{"compound": "monoclinic HfO2", "space_group": "P21/c", "system": "Si on Hf's site next to interstitial O", "method": "DFT-HSE06", "association energy ((Si_Hf–O_i)^2+ formed from Si_Hf^0 + O_i^2+, positive means attraction) [eV]": 0.85, "association energy ((Si_Hf–O_i)^+ formed from Si_Hf^0 + O_i^+, positive means attraction) [eV]": 1.20, "association energy ((Si_Hf–O_i)^0 formed from Si_Hf^0 + O_i^0, positive means attraction) [eV]": 0.96, "association energy ((Si_Hf–O_i)^2- formed from Si_Hf^0 + O_i^2-, positive means attraction) [eV]": 0.96}
{"compound": "4H-SiC", "system": "vacancy-Cl pair (V_C–Cl_C)", "method": "DFT-r2SCAN", "remark": "Cl_C–v_C(+4) may not be converged", "association energy ((Cl_C–V_C)^4+ formed from Cl_C^3+ + V_C^+, positive means attraction) [eV]": -0.28}
{"compound": "alpha-quartz SiO2", "space_group": "P3221", "system": "C on Si's site next to interstitial F", "method": "DFT-HSE06", "remark": "some electrons of C_Si–F_i(-3) may be the host's own; C_Si–F_i(-3) may not be converged; C_Si–F_i can rearrange into a lower defect; some electrons of C_Si(-2) may be the host's own; the host may rearrange around C_Si(-2); F_i can rearrange into a lower defect", "association energy (Fermi level at the conduction band minimum, positive means attraction) [eV]": -0.70}
{"compound": "monoclinic ZrO2", "space_group": "P2_1/c, no. 14", "system": "vacancy-Sr pair (V_O–Sr_Zr)", "method": "PBE0", "association energy ((Sr_Zr–V_O)^0 formed from Sr_Zr^2- + V_O^2+, positive means attraction) [eV]": 1.71, "association energy ((Sr_Zr–V_O)^- formed from Sr_Zr^2- + V_O^+, positive means attraction) [eV]": 1.06, "association energy ((Sr_Zr–V_O)^2- formed from Sr_Zr^2- + V_O^0, positive means attraction) [eV]": 0.27}
{"compound": "beta-Ga2O3", "space_group": "C2/m, no. 12", "system": "vacancy-F pair (V_Ga–F_O)", "method": "DFT-r2SCAN", "remark": "v_Ga can rearrange into a lower defect", "association energy ((F_O–V_Ga)^+ formed from F_O^+ + V_Ga^0, positive means attraction) [eV]": 1.04, "association energy ((F_O–V_Ga)^0 formed from F_O^+ + V_Ga^-, positive means attraction) [eV]": 1.32, "association energy ((F_O–V_Ga)^2- formed from F_O^+ + V_Ga^3-, positive means attraction) [eV]": 2.12}
{"compound": "alpha-Al2O3", "space_group": "R-3c, no. 167", "system": "Ge-Ge pair (Ge_Al–Ge_Al)", "method": "DFT-HSE06", "association energy ((Ge_Al–Ge_Al)^2+ formed from Ge_Al^+ + Ge_Al^+, positive means attraction) [eV]": -0.42, "association energy ((Ge_Al–Ge_Al)^0 formed from Ge_Al^- + Ge_Al^+, positive means attraction) [eV]": 0.67, "association energy ((Ge_Al–Ge_Al)^2- formed from Ge_Al^- + Ge_Al^-, positive means attraction) [eV]": -0.24}
{"compound": "w-AlN", "system": "vacancy-Y pair (V_N–Y_Al)", "method": "DFT-HSE06", "association energy ((Y_Al–V_N)^3+ formed from Y_Al^0 + V_N^3+, positive means attraction) [eV]": 1.15, "association energy ((Y_Al–V_N)^2+ formed from Y_Al^0 + V_N^2+, positive means attraction) [eV]": 1.14, "association energy ((Y_Al–V_N)^+ formed from Y_Al^0 + V_N^+, positive means attraction) [eV]": 0.83, "association energy ((Y_Al–V_N)^0 formed from Y_Al^0 + V_N^0, positive means attraction) [eV]": 1.31, "association energy ((Y_Al–V_N)^- formed from Y_Al^0 + V_N^-, positive means attraction) [eV]": 1.74, "association energy ((Y_Al–V_N)^2- formed from Y_Al^0 + V_N^2-, positive means attraction) [eV]": 1.96}
{"compound": "wurtzite GaN", "system": "vacancy-C pair (V_Ga–C_N)", "method": "DFT-r2SCAN", "remark": "C_N–v_Ga can rearrange into a lower defect", "association energy ((C_N–V_Ga)^3- formed from C_N^- + V_Ga^2-, positive means attraction) [eV]": -0.28}
{"compound": "ordered Hf0.5Zr0.5O2", "space_group": "Pc, no. 7", "system": "Ta-Ga pair (Ta_Hf–Ga_Hf), atomically ordered alloy", "method": "DFT-HSE06", "remark": "the host may rearrange around Ga_Hf–Ta_Hf(+2); the host may rearrange around Ga_Hf(+1)", "association energy ((Ga_Hf–Ta_Hf)^2+ formed from Ga_Hf^+ + Ta_Hf^+, positive means attraction) [eV]": 0.07}
{"compound": "zinc-blende GaAs", "space_group": "F-43m, no. 216", "system": "O-O pair (O_As–O_As)", "method": "DFT-HSE06", "remark": "the host may rearrange around O_As–O_As(0)", "association energy (Fermi level in the middle of the gap, positive means attraction) [eV]": 0.89, "association energy (neutral pair from neutral constituents, positive means attraction) [eV]": 1.63}